Simulation summary

We ran HSE on the (010) surface of orthorhombic Nb₅Ni intermetallic (Cmmm) (13.2 Å thin film) and found that its calculated band gap Eg is 0.00 eV.
We ran HISS+SOC on the (001) surface of wolframite-type GaNbO₄ (12.4 Å thin film) and found that its calculated band gap Eg is 5.08 eV.
We ran HSE on Pb5SSe4 (I4/m) and found that its calculated band gap Eg is 0.82 eV.
When monoclinic aluminum telluride (AlTe) (C2/m) is calculated with r²SCAN+rVV10, the calculated band gap Eg is 1.23 eV.
When CdHgGeTe4 (C2) is calculated with HSE, the calculated band gap Eg is 1.57 eV.
When a 2D sheet of triclinic ordered ReS₀.₅Te₁.₅ (P-1) (number of layers: 2) is calculated with r²SCAN+D3(BJ)-ATM, the calculated band gap Eg is 0.93 eV.
When tetragonal potassium silver selenide (KAgSe) (P4/nmm) is calculated with HSE, the calculated band gap Eg is 1.44 eV.
When the (11-20) surface of rhombohedral rubidium gadolinium oxide (RbGdO₂) (R-3m) (5.3 Å thin film) is calculated with HISS, the calculated band gap Eg is 3.00 eV.